titanium mononitride (TiN)
functional: PBEsol
density of states within about 0.2 eV of the Fermi level: 0.403 states/eV per atom
mean Fermi velocity: 7.320 10⁵ m/s
shear modulus (Hill average): 201.0 GPa
Young's modulus (Hill average): 493.1 GPa
elastic constant C11: 641.9 GPa
elastic constant C12: 130.5 GPa
experiment: shear modulus 210 GPa (polycrystal, 298 K), Young's modulus 340 GPa, C11 625 GPa (cubic), C12 165 GPa (cubic)